MACE-MPA-0 (machine-learned potential) run on V3Co4Si (space group Pmmm) (remark: doubtful: it relaxed to a cell whose proportions differ from the given one's by over 8%) finished: volume per atom = 11.6 Å³ per atom